Simulation summary

crystal; space group; system; method; result; experiment
DyMn₃P₃; Pnma, No. 62; -; PBE; "lattice parameter a 11.07 Å; lattice parameter b 3.704 Å; c-axis length 10.91 Å"; -
V₃Re₂B; P4₁32, No. 213; -; PBE; lattice parameter a 6.776 Å; -
HfSn₃Se₈; P3̄m1, No. 164; -; PBE+D3(BJ); "lattice parameter a 7.637 Å; c-axis length 6.033 Å; density ρ 6.356 g/cm³; average nearest-neighbour interatomic distance 2.700 Å; min. Sn–1NN distance 2.713 Å; longest Sn–neighbour distance in the first coordination sphere 2.743 Å"; -
Sn₃GeSi₂N₈; Pm, No. 6; +2% uniaxial strain parallel to [001]; PBE; "lattice parameter a 8.174 Å; lattice parameter b 3.193 Å; c-axis length 8.510 Å; density ρ 5.093 g/cm³; average nearest-neighbour interatomic distance 1.859 Å; min. Ge–1NN distance 1.838 Å"; -
V₂Mo₄InO₁₇; P3̄m1, No. 164; -; PBE+U; "lattice parameter a 5.520 Å; c-axis length 14.25 Å"; -
Ga₂InBAs₄; Pm, No. 6; biaxially strained by +1.2% in the (001) plane; r2SCAN; "lattice parameter a 6.601 Å; lattice parameter b 3.947 Å; c-axis length 6.769 Å; density ρ 5.318 g/cm³; average nearest-neighbour interatomic distance 2.313 Å; min. B–1NN distance 2.104 Å"; -
Ti₄MoN₅; R3̄m, No. 166; -; PBEsol; "lattice parameter a 2.969 Å; c-axis length 36.95 Å; density ρ 6.313 g/cm³; average nearest-neighbour interatomic distance 2.102 Å"; -
CoNiSi₄; R3̄m, No. 166; biaxially strained by +2% in the (101̄0) plane; PBEsol; "lattice parameter a 3.743 Å; c-axis length 37.81 Å; density ρ 4.909 g/cm³; average nearest-neighbour interatomic distance 2.294 Å; min. Co–1NN distance 2.275 Å; longest Co–neighbour distance in the first coordination sphere 2.343 Å"; -
TaSnPtS₆; P3m1, No. 156; -3% uniaxial strain parallel to [11̄00]; rev-vdW-DF2; "lattice parameter a 3.465 Å; c-axis length 17.12 Å; density ρ 6.291 g/cm³; average nearest-neighbour interatomic distance 2.466 Å; min. Pt–1NN distance 2.376 Å; longest Pt–neighbour distance in the first coordination sphere 2.393 Å"; -
Ga₆PAs₂Sb₃; Pm, No. 6; -; PBEsol; "lattice parameter a 7.167 Å; lattice parameter b 4.144 Å; c-axis length 10.14 Å; density ρ 5.318 g/cm³; average nearest-neighbour interatomic distance 2.471 Å; β (conventional cell) 90.10 degrees"; -
Ta₅N₆; P6₃/mcm, No. 193; biaxially strained by +1% in the (0001) plane; PBEsol; "lattice parameter a 5.223 Å; c-axis length 10.29 Å; density ρ 13.51 g/cm³; average nearest-neighbour interatomic distance 2.145 Å; min. N–1NN distance 2.132 Å; longest N–neighbour distance in the first coordination sphere 2.196 Å"; unstrained Ta5N6 (hexagonal, P63/mcm): a = 5.16, c = 10.27 Å (X-ray and neutron diffraction)
rutile-type ZrO₂; -; biaxially strained by -2.25% in the (001) plane; PBEsol; "lattice parameter a 4.744 Å; c-axis length 3.295 Å; density ρ 5.518 g/cm³; average nearest-neighbour interatomic distance 2.058 Å; min. Zr–1NN distance 2.058 Å; longest Zr–neighbour distance in the first coordination sphere 2.097 Å"; unstrained ZrO2 (phase not stated): density 5.89 g/cm³
Er5NiPb3; P63/mcm; -; PBE; "lattice parameter a 9.105 Å; c-axis length 6.615 Å"; -
HfSi₄CGe₄; R3m, No. 160; P = 7.5 GPa; r2SCAN; "lattice parameter a 3.448 Å; c-axis length 51.80 Å; density ρ 5.542 g/cm³; average nearest-neighbour interatomic distance 2.217 Å; min. Hf–1NN distance 2.646 Å; longest Hf–neighbour distance in the first coordination sphere 2.791 Å"; -
HfSiO4; Cmmm; -; PBE; "lattice parameter a 6.388 Å; lattice parameter b 6.580 Å; c-axis length 2.974 Å; density ρ 7.188 g/cm³; average nearest-neighbour interatomic distance 1.863 Å"; HfSiO4 (phase not stated): density 6.97 g/cm³
CdNi2Br6; -; sheet; PBEsol; "lattice parameter a 3.701 Å; lattice parameter b 19.52 Å; average nearest-neighbour interatomic distance 2.532 Å; separation of the outermost nuclei along the surface normal 3.064 Å; min. Br–1NN distance 2.486 Å; longest Br–neighbour distance in the first coordination sphere 2.759 Å"; -